GGA-PBEsol predicts that BaSrIrGa (R3m) (remark: without LO-TO splitting) has a highest zone-center phonon frequency of 209 cm-1.
HSE gives MoIr(110) surface (P4/mmm) (film 5.8 angstroms in thickness) a calculated band gap of 0.0 eV. In the lab, bulk MoIr (Pmma) shows a band gap of 0 eV (a metal, no gap).
MGGAC predicts that a neutral native aluminum interstitial in Sr4MoAlO8 (Cmmm) (supercell size: 28 atoms) (remark: doubtful: differences from other cells or methods may come from unequal k-meshes, smearings or other settings) has a largest spin moment on one atom of 2.009 μB.
GGA-PBEsol predicts that FeCoNi3 (Cm) has a net magnetic moment of 1.2 μB/atom.